Formula	Symmetry	Theory	Result
BaAu2Si	Pm, monoclinic	r2SCAN	average Bader volume per Ba atom 28.6 Å^3; average Bader volume per Au atom 30.5 Å^3; average Bader volume per Si atom 21.6 Å^3
Na3TcCl7	Cm, monoclinic	r2SCAN+rVV10	average Bader volume per Na atom 9.7 Å^3; average Bader volume per Tc atom 12.4 Å^3; average Bader volume per Cl atom 32.8 Å^3
NaCuCdF6	P-31c, trigonal	r2SCAN	average Bader volume per Na atom 8.5 Å^3; average Bader volume per Cu atom 7.0 Å^3; average Bader volume per Cd atom 15.0 Å^3; average Bader volume per F atom 14.8 Å^3
CrP2O6	C2/c, monoclinic	r2SCAN+U	average Bader volume per Cr atom 10.2 Å^3; average Bader volume per P atom 2.8 Å^3; average Bader volume per O atom 15.1 Å^3
CaYMg2Au4	R-3m	r2SCAN	average Bader volume per Ca atom 12.5 Å^3; average Bader volume per Y atom 14.4 Å^3; average Bader volume per Mg atom 6.8 Å^3; average Bader volume per Au atom 31.1 Å^3
Mg2Ir3Ge2	R-3m, rhombohedral	r2SCAN	average Bader volume per Mg atom 5.9 Å^3; average Bader volume per Ir atom 23.3 Å^3; average Bader volume per Ge atom 14.6 Å^3
Hf8NiIr3	C222, orthorhombic	r2SCAN	average Bader volume per Hf atom 17.1 Å^3; average Bader volume per Ni atom 18.8 Å^3; average Bader volume per Ir atom 25.5 Å^3
Li4RhNbO6	C2	r2SCAN	average Bader volume per Li atom 2.9 Å^3; average Bader volume per Rh atom 11.6 Å^3; average Bader volume per Nb atom 8.7 Å^3; average Bader volume per O atom 12.8 Å^3
RbTlSiSe2S	C2/m, monoclinic	r2SCAN+rVV10	average Bader volume per Rb atom 28.6 Å^3; average Bader volume per Tl atom 32.2 Å^3; average Bader volume per Si atom 7.2 Å^3; average Bader volume per Se atom 39.1 Å^3; average Bader volume per S atom 32.5 Å^3
Li2Cu2TiS4	I-42m, tetragonal	r2SCAN	average Bader volume per Li atom 3.8 Å^3; average Bader volume per Cu atom 14.4 Å^3; average Bader volume per Ti atom 9.5 Å^3; average Bader volume per S atom 31.2 Å^3
ScCrMnC2	C2/m, monoclinic	r2SCAN	average Bader volume per Sc atom 10.5 Å^3; average Bader volume per Cr atom 10.4 Å^3; average Bader volume per Mn atom 9.7 Å^3; average Bader volume per C atom 13.0 Å^3
LiInThCl6	P-31c, trigonal	r2SCAN+rVV10	average Bader volume per Li atom 3.7 Å^3; average Bader volume per In atom 31.0 Å^3; average Bader volume per Th atom 20.2 Å^3; average Bader volume per Cl atom 34.8 Å^3
CsTcH2F8	P-1	r2SCAN	average Bader volume per Cs atom 35.1 Å^3; average Bader volume per Tc atom 9.3 Å^3; average Bader volume per H atom 1.1 Å^3; average Bader volume per F atom 16.7 Å^3
K2Au(HF2)F4	P-1	r2SCAN	average Bader volume per K atom 19.7 Å^3; average Bader volume per Au atom 18.7 Å^3; average Bader volume per H atom 0.9 Å^3; average Bader volume per F atom 16.9 Å^3
BaIr2O6	R3, rhombohedral	r2SCAN	average Bader volume per Ba atom 25.2 Å^3; average Bader volume per Ir atom 11.3 Å^3; average Bader volume per O atom 13.3 Å^3
Se2IBr	C2/c	r2SCAN+rVV10	average Bader volume per Se atom 29.5 Å^3; average Bader volume per I atom 45.1 Å^3; average Bader volume per Br atom 36.7 Å^3
GeIrTe	P21/c, monoclinic	r2SCAN	average Bader volume per Ge atom 16.0 Å^3; average Bader volume per Ir atom 20.1 Å^3; average Bader volume per Te atom 24.7 Å^3
NaPbF5	C2/c, monoclinic	r2SCAN	average Bader volume per Na atom 8.7 Å^3; average Bader volume per Pb atom 13.3 Å^3; average Bader volume per F atom 18.0 Å^3
FrCoPO4	Pna21	r2SCAN+U	average Bader volume per Fr atom 40.1 Å^3; average Bader volume per Co atom 11.6 Å^3; average Bader volume per P atom 2.8 Å^3; average Bader volume per O atom 16.7 Å^3
RaSr2S3	P-3m1, trigonal	r2SCAN+rVV10	average Bader volume per Ra atom 30.9 Å^3; average Bader volume per Sr atom 19.3 Å^3; average Bader volume per S atom 36.6 Å^3
Hg2SnSe4	I-4	r2SCAN+rVV10	average Bader volume per Hg atom 26.4 Å^3; average Bader volume per Sn atom 21.3 Å^3; average Bader volume per Se atom 30.7 Å^3
MgHf3Pt2	Pmc21, orthorhombic	r2SCAN	average Bader volume per Mg atom 6.5 Å^3; average Bader volume per Hf atom 15.4 Å^3; average Bader volume per Pt atom 33.5 Å^3
La6AuTe5	C2/m, monoclinic	r2SCAN+rVV10	average Bader volume per La atom 24.4 Å^3; average Bader volume per Au atom 40.5 Å^3; average Bader volume per Te atom 42.4 Å^3
GaIrSe3	Pnma	r2SCAN	average Bader volume per Ga atom 15.4 Å^3; average Bader volume per Ir atom 17.9 Å^3; average Bader volume per Se atom 28.7 Å^3